Calculated properties

* W3Si4 [I4/mmm]: r2SCAN modulus of rigidity 192 GPa, Young's modulus of elasticity 458 GPa
* Y2CBr2 [No. 164]: r2SCAN+D4 modulus of rigidity 21 GPa, Young's modulus of elasticity 53 GPa
* TiTaNbC3 [No. 44]: r2SCAN modulus of rigidity 222 GPa, Young's modulus of elasticity 537 GPa
* InSiAsO6 [No. 149]: r2SCAN modulus of rigidity 113 GPa, Young's modulus of elasticity 288 GPa
* Li3LaSb2 [No. 164]: r2SCAN modulus of rigidity 32 GPa, Young's modulus of elasticity 78 GPa
* 3R-CuCrO2: r2SCAN modulus of rigidity 60 GPa, Young's modulus of elasticity 161 GPa
* In2Ga3AlAs6 [No. 4]: r2SCAN+rVV10 modulus of rigidity 39 GPa, Young's modulus of elasticity 99 GPa
* Na4(BH4)3Br [No. 111]: r2SCAN+rVV10 modulus of rigidity 14 GPa, Young's modulus of elasticity 36 GPa
* Mg19OsS20 [No. 47]: r2SCAN+rVV10 modulus of rigidity 57 GPa, Young's modulus of elasticity 140 GPa
* NiPt3Be2 [No. 123]: r2SCAN modulus of rigidity 92 GPa, Young's modulus of elasticity 243 GPa
* Eu2HfN3 [No. 164]: r2SCAN modulus of rigidity 111 GPa, Young's modulus of elasticity 269 GPa
* Sr2ZnHfO5 [No. 46]: r2SCAN modulus of rigidity 58 GPa, Young's modulus of elasticity 150 GPa
* TaWCoPb [P4/nmm]: r2SCAN modulus of rigidity 36 GPa, Young's modulus of elasticity 94 GPa
* ScZrTe4 [No. 10]: r2SCAN modulus of rigidity 12 GPa, Young's modulus of elasticity 30 GPa
* Ga3GeS4 [No. 156]: r2SCAN modulus of rigidity 8 GPa, Young's modulus of elasticity 21 GPa
* MnN [No. 123]: r2SCAN modulus of rigidity 76 GPa, Young's modulus of elasticity 189 GPa
* LiBiZn7Sn3O16 [No. 3]: r2SCAN modulus of rigidity 60 GPa, Young's modulus of elasticity 158 GPa
* LuSc2WRu4 [No. 227]: r2SCAN modulus of rigidity 92 GPa, Young's modulus of elasticity 236 GPa
* Hg2AlBr5 [No. 4]: r2SCAN+rVV10 modulus of rigidity 5 GPa, Young's modulus of elasticity 13 GPa
* Tl12Ru12O41 [P3m1]: r2SCAN modulus of rigidity 81 GPa, Young's modulus of elasticity 208 GPa
* KBa7Sr7Gd(O2)16 [No. 1]: r2SCAN modulus of rigidity 32 GPa, Young's modulus of elasticity 84 GPa
* LaBiOS2 [No. 11]: r2SCAN modulus of rigidity 25 GPa, Young's modulus of elasticity 64 GPa
* Ba2ScMoO6 [I4/mmm]: r2SCAN+U modulus of rigidity 88 GPa, Young's modulus of elasticity 222 GPa
* In5SbAs2P2 [No. 5]: r2SCAN+rVV10 modulus of rigidity 29 GPa, Young's modulus of elasticity 75 GPa